{"formula": "bilayer of boron phosphide on MoSSe (Se-Mo-S from the bottom) sliding from AbA Ba to AbA Cb stacking", "case": "stacking listed bottom to top, anions in uppercase, layers strained to a common in-plane lattice constant", "xc": "DFT (LDA)", "remark": "not checked against measurements", "lattice parameter [Å]": 3.181, "Δ(V_vac,top − V_vac,bottom) [mV]": 176.8, "switchable 2D polarization (half the absolute change in out-of-plane dipole moment per unit area) [pC/m]": 0.783, "sliding barrier (out of AbA Cb stacking) [meV per unit cell]": 31.08, "sliding barrier per area (out of AbA Cb stacking) [meV/Å²]": 3.545, "sliding barrier (out of AbA Ba stacking) [meV per unit cell]": 0.61}
{"formula": "an antiparallel bilayer of CdI2-type ZnCl2 on GaS sliding from AbbA BaC to AbbA CbA stacking", "case": "sites lettered from the bottom, anions in capitals, strained to a common lattice", "xc": "DFT (LDA)", "remark": "not checked against measurements", "lattice parameter [Å]": 3.508, "Δ(V_vac,top − V_vac,bottom) [mV]": 17.7, "switchable 2D polarization (half the absolute change in out-of-plane dipole moment per unit area) [pC/m]": 0.079, "interlayer sliding barrier out of the AbbA BaC stacking [meV per unit cell]": 10.85, "sliding barrier per area (out of AbbA BaC stacking) [meV/Å²]": 1.018, "ΔE_slide from AbbA CbA stacking [meV per unit cell]": 9.27}